- diamond cubic silicon, substitutional iron (Fe_{Si}), charge +1, spin 3/2, about Cs symmetry, nucleus: Si with 4 Si at 2.36 to 2.38 Å, 3.8 Å from the atom with the most spin, mean of 2 alike: PBEsol on HSE06 geometries (remark: not fully relaxed; another electronic state than HSE06's; may be spin-contaminated; not a gapped ground state in this method; sensitive to the k-mesh) net spin within the atom's Voronoi cell 0.007 electrons